Q: What does DFT-r2SCAN give for LaPt3 in Pm-3m?
A: The ρ is 16.08 g cm⁻³, the E_coh per atom is 6.12 eV per atom and the density of states at the Fermi level is 0.583 per eV per atom.

Q: What does r²SCANh give for PbSr15Ge16O48 in Fm-3m, cubic?
A: The ρ is 6.57 g cm⁻³ and the formation energy with respect to competing phases is 87 meV atom⁻¹.

Q: What does DFT-r2SCAN give for Ca2W2N5 in C2/m?
A: The ρ is 6.58 g cm⁻³, the formation energy with respect to competing phases is 66 meV atom⁻¹, the E_coh per atom is 5.83 eV per atom and the density of states at the Fermi level is 0.15 per eV per atom.

Q: What does DFT-r2SCAN give for α-lithium gallate in R-3m, rhombohedral?
A: The ρ is 5.12 g cm⁻³, the formation energy with respect to competing phases is 34 meV atom⁻¹ and the E_coh per atom is 4.68 eV per atom.
Measurements on LiGaO2 (orthorhombic, class 2mm, Pna21) find a density of 4.19 g/cm³.